Calculated properties

GaIrV (space group P-62m), (10-10) facet, 6.2-Å-thick slab / HSE06 / work function 4.51 eV
HgZn2S2Te (space group Imm2) / PET-MAD-S 1.6 (machine-learned potential) / shear modulus (Hill average) 23.44 GPa / Young's modulus (Hill average) 61.96 GPa / Poisson's ratio (Hill average) 0.321 / longitudinal speed of sound in a polycrystal 3.858 km/s / transverse speed of sound in a polycrystal 1.979 km/s / elastic Debye temperature 228.2 K
NiPTa (space group Pnma) / HSE06 (remark: doubtful: it includes the strain energy of another functional's geometry) / formation energy -0.89 eV/atom
CaO / HSE06 / computed widest gap near the Fermi level 5.313 eV / computed gap between filled and empty levels 5.313 eV [expt.: band gap = 6.9 eV (rocksalt)]
MgGa2Te4 (space group I-4) / r2SCAN / computed widest gap near the Fermi level 1.843 eV / computed gap between filled and empty levels 1.843 eV
Hf₄N₄Nb (space group I4/m), neutral interstitial nitrogen (Nᵢ), 36 atoms per supercell / HSE06 / density of states within about 0.4 eV of the Fermi level 0.235 states/eV per atom
MgCd3S3Se (space group Pm), neutral Cd vacancy (site 2 of 3), 32-atom cell / HSE06 / computed widest gap near the Fermi level 2.254 eV / computed gap between filled and empty levels 2.254 eV
SrCa2Cu9 (space group C2/m) / PBEsol (remark: doubtful: it relaxed to a cell whose proportions differ from the given one's by over 8%) / elastic constant C33 145.4 GPa / elastic constant C44 34.63 GPa / Poisson's ratio (Hill average) 0.351 / longitudinal speed of sound in a polycrystal 4.320 km/s / transverse speed of sound in a polycrystal 2.071 km/s / elastic Debye temperature 275.6 K
Be6Hg2MgZn3Te12 (space group Cm) / HSEsol (remark: doubtful) / electron effective mass 0.36 m_e
PdS₂V (space group P-6m2), neutral sulfur antisite on the palladium site (S_Pd), 36 atoms per supercell / r2SCAN / density of states within about 0.4 eV of the Fermi level 0.567 states/eV per atom
AuCuZn₂ (space group Pmmn), manganese atom occupying a copper lattice site (Mn_Cu), 1-in-8 replacement / r2SCAN / density of states within about 0.4 eV of the Fermi level 0.278 states/eV per atom / spin polarisation near the Fermi level -4.52 % / net spin moment of the cell 3.954 μB / largest spin moment on one atom 4.072 μB
Ge₆Ti₂V (space group C222), (001) facet, 6.7-Å-thick slab / WC / work function 4.10 eV
Hf₅N₆Y (space group C2/m), neutral interstitial nitrogen (Nᵢ), 36-atom host supercell, chemical potentials taken from the elemental phases / r2SCAN (remark: doubtful) / formation energy 2.11 eV
MoTa₄V, film, in (110) orientation,, about 9 Å thick, with chromium in place of the outermost vanadium / r2SCAN / work function 4.68 eV
Cs₂K₂O₄Os (space group C2/m), (010) facet, 6.4-Å-thick slab / r²SCAN+D3(BJ) (remark: doubtful: it includes the strain energy of another functional's geometry) / surface energy 0.50 J/m2
CuPtSrZn (space group R3m), silver atom occupying a zinc lattice site (Ag_Zn), 1-in-8 replacement / SevenNet-l3i5 (machine-learned potential) / substitution energy 0.76 eV
CCaFe, film, in (100) orientation,, ~12 Å thick, indexed on the ordered crystal's axes / v2-sregTM / density of states within about 0.2 eV of the Fermi level 0.564 states/eV per atom
ClKMoO₅P (space group P4/nmm), (100) facet, 9.7-Å-thick slab / PBEsol / surface energy 0.44 J/m2
Ge₂La₂Sn (space group P4/mbm), neutral lanthanum antisite on the tin site (La_Sn), 30-atom host supercell, chemical potentials taken from the elemental phases / r2SCAN / formation energy 0.10 eV
AgZn₂Zr (space group Fm-3m), (110) facet, 6.8-Å-thick slab / r2SCAN / density of states within about 0.2 eV of the Fermi level 0.587 states/eV per atom
pyrite-type O₂Pb, (001) facet, 5.4-Å-thick slab / r2SCAN / mean distance to the nearest neighbour 2.080 Å / distance between the film's outermost nuclei 4.439 Å / shortest distance between two atoms 2.056 Å
Cu₂Rb₂S₄Ti (space group P4₂/mcm), mercury atom occupying a copper lattice site (Hg_Cu), 1-in-8 replacement / MACE-MPA-0 (machine-learned potential) / substitution energy 1.20 eV
Zr3Ti3NiSb2 (space group P31m), neutral Sb-on-Ti antisite, 27-atom cell, from the pure elements / HSE06 (remark: doubtful: it includes the strain energy of another functional's geometry) / formation energy 0.12 eV
IrSiTa (space group Pnma), neutral silicon monovacancy (V_Si), 24-atom host supercell, chemical potentials taken from the elemental phases / MACE-MPA-0 (machine-learned potential) / formation energy 3.03 eV
6H-Ba₄O₉Ta₂ (space group P6₃/m), strontium atom occupying a tantalum lattice site (Sr_Ta), 1-in-4 replacement / PBEsol / net spin moment of the cell 3 μB / largest spin moment on one atom 0.877 μB
SSbSc₂ (space group Pnma), (001) facet, 13.1-Å-thick slab / SCAN+rVV10 / density of states within about 0.2 eV of the Fermi level 0.850 states/eV per atom
Ba2AgB2O6 (space group C2/m) / r2SCAN / lattice constant a 10.60 Å / lattice constant b 5.172 Å / lattice constant c 6.364 Å
Al₅Ir₄Ti (space group P4/mmm) / PBEsol / bulk modulus 200 GPa
TiV (space group P4/nmm) / r2SCAN / density of states within about 0.4 eV of the Fermi level 1.490 states/eV per atom
Al₈Cu₂IrRu (space group C222), neutral copper monovacancy (V_Cu) (next to 8 Al and 2 Ru), 36 atoms per supercell / r2SCAN / density of states within about 0.4 eV of the Fermi level 0.357 states/eV per atom
Ca₃O₈SrZn₄ (space group Pm) / r2SCAN / density 4.974 g/cm³ / mean distance to the nearest neighbour 2.082 Å / lattice constant a 5.673 Å / lattice constant b 3.231 Å / lattice constant c 10.88 Å / β of the conventional cell 90.49 °
rock-salt GaN (space group Fm-3m), (110) facet, 10.5-Å-thick slab / HSE06 / ionization potential 5.23 eV [expt.: GaN (P63mc): ionisation energy = 7.5 eV (p-type; sum of electron affinity and band gap)]